crystal; symmetry; functional; wavelength at the reflectance minimum [nm]; reflectance at the dip [%]
Zn7Ni5Ca; Imm2, #44; r²SCAN; 480; 53
CuY; Cmcm, #63; r²SCAN; 390; 35
Rh2Hf2Mg; P4/mbm, #127; r²SCAN; 610; 42
AlPdNiMg; F-43m, #216; r²SCAN; 410; 40
Ga6Au2Ca; P4/mmm, #123; r²SCAN; 410; 78
ZnNiCoMn; F-43m, #216; r²SCAN; 460; 42
La3Rh2Ag2Ge4; Immm; r²SCAN; 420; 39
In2AgBa; Cmcm, #63; r²SCAN; 630; 51
Sr3Pt2P3; Cmcm; r²SCAN; 640; 33
Al6Ga3Co2Ba; P6/mmm, #191; r²SCAN; 440; 52
CaMg2Au4Ga; R-3m; r²SCAN; 600; 66
SrCuGa; P213; r²SCAN; 610; 58
CoO2; Pnnm, #58; r2SCAN+U; 530; 28
FeMnCaP2; I-4m2, #119; r²SCAN; 720; 42
Ir4ScLa2Ge3; P-4m2, #115; r²SCAN; 670; 40
Ba2MgAu3Ge4; P-4m2; r²SCAN; 510; 40
Cu3Mg2Sc; P4/mmm, #123; r²SCAN; 420; 41
Sn7AgBa2; P-4m2, #115; r²SCAN; 480; 58
Ga2Pt4HfSc; P-6m2, #187; r²SCAN; 530; 37
RhNi4Hf; F-43m, #216; r²SCAN; 580; 58
C16 RhZr2; -; r²SCAN; 660; 57
ZrSc2C2; R-3m, #166; r²SCAN; 580; 33
InAu5Ca6; Cmmm, #65; r²SCAN; 480; 34
Pd6HfTe; P4/mmm, #123; r²SCAN; 690; 46